Simulation summary

Er<sub>2</sub>CuGe<sub>6</sub>(001) slab (space group Amm2, No. 38)
functional: r2SCAN
surface energy: 1.12 J/m²

TiVMo<sub>2</sub>(111) slab (space group Fm-3m, No. 225)
functional: r2SCAN
work function: 3.93 eV

ordered Hf<sub>0.5</sub>Zr<sub>0.5</sub>Mo<sub>2</sub> (space group F-43m, No. 216)
functional: r2SCAN
shear modulus: 66 GPa
Young's modulus: 179 GPa

Sc<sub>2</sub>NCl<sub>2</sub> (space group P-3m1, No. 164)
functional: vdW-DF3-opt2
exfoliation energy: 17.04 meV/Å²

Ti3SiN (space group Cmcm), (130) surface
functional: r2SCAN
adsorption energy of O by r2SCAN: -2.988 eV

Dy<sub>2</sub>InGe<sub>2</sub>(100) slab (space group P4/mbm, No. 127)
functional: r2SCAN
work function: 3.86 eV

Ba<sub>3</sub>SrNb<sub>2</sub>O<sub>9</sub> (space group P6<sub>3</sub>/m, No. 176), O interstitial
functional: the study of a defect in DD-RSH-CAM (with r2SCAN's lattice and size correction)
defect's acceptor level by DD-RSH-CAM, above the valence-band top: 3.47 eV
defect's deepest level by DD-RSH-CAM, from the nearer band edge: 3.45 eV

NiAs-type MgTe (space group P63/mmc), F on Te's site
functional: derived from HSE06, and from a hydrogen-like model (on r2SCAN+rVV10's band mass), and from the study of a defect (r2SCAN+rVV10, against HSE06's band edges)
formation energy of ionised F at the conduction-band bottom: 1.63 eV